DFT results

crystal; space group; system; method; remark; formation energy [eV]
Mg4LaCu; P-62m; neutral Mg-on-La antisite, 54-atom cell, from the pure elements; GGA-PBEsol; -; 1.05
Ag3Au2Mg4; P-3m1, No. 164; neutral Mg-on-Ag antisite (Mg_Ag) (8-fold site), 36-atom cell, from the pure elements; rMS-RPBEl; doubtful: it includes the strain energy of another functional's geometry; 0.33
Mn4NbZr; F-43m, No. 216; neutral Nb monovacancy (V_Nb), 24-atom cell, from the pure elements; GGA-PBEsol; -; 3.58
As2BaMg2; I4/mmm, No. 139; neutral As monovacancy (V_As), 45-atom cell, from the pure elements; GGA-PBEsol; -; 2.80
Pt7Ag5; Pmm2; neutral Pt vacancy (site 2 of 5), 36-atom cell, Pt-rich; GGA-PBEsol; -; 1.06
Mg3O4V; P2/c, No. 13; neutral Li in an interstitial position (Li_i), 32-atom cell, from the pure elements; BEEF-vdW; doubtful: it includes the strain energy of another functional's geometry; 5.64
NiSiTa; P-62m, No. 189; neutral Ni monovacancy (V_Ni), 27-atom cell, from the pure elements; r2SCAN+rVV10; -; 2.26
PdPtSe2Te2; Pc, No. 7; neutral Te-on-Se antisite (Te_Se) (next to 1 Pd, 2 Pt and 1 Te), 24-atom cell, from the pure elements; r2SCAN+SOC; doubtful: it includes the strain energy of another functional's geometry; 0.03
HfMnPd14; P4/mmm, No. 123; neutral Hf-on-Pd antisite (Hf_Pd) (site 2 of 5), 32-atom cell, from the pure elements; r²SCAN; doubtful: it includes the strain energy of another functional's geometry; -3.04
BrIO2Y2; P4mm, No. 99; neutral Br monovacancy (V_Br), 48-atom cell, from the pure elements; rVV10; -; 4.37
Cd10SSe5Te4; P1, No. 1; neutral Cu in an interstitial position (Cu_i), 40-atom cell, from the pure elements; PET-MAD-S 1.6 (machine-learned potential); -; 1.05
Pt2Se10Sn2Ta; P-3m1, No. 164; neutral Sn-on-Pt antisite (Sn_Pt), 45-atom cell, from the pure elements; PET-OMat-S (machine-learned potential); doubtful: it includes the strain energy of another functional's geometry; 0.28
ZrTi2NiSi4; Pm; neutral Ni vacancy, 32-atom cell, from the pure elements; HSE; doubtful: it includes the strain energy of another functional's geometry; 1.37
Pd2Sc3Zn7; C2/m, No. 12; neutral Sc-on-Zn antisite (Sc_Zn) (site 2 of 3), 36-atom cell, from the pure elements; r2SCAN+SOC; doubtful: it includes the strain energy of another functional's geometry; 0.36
Al2GaInN4; I-4, No. 82; neutral In-on-Ga antisite (In_Ga), 32-atom cell, from the pure elements; r²SCAN; -; 1.31
Y2Sc4InN7; Imm2; neutral Sc vacancy (site 2 of 4), 28-atom cell, from the pure elements; MS1; doubtful: it includes the strain energy of another functional's geometry; 9.36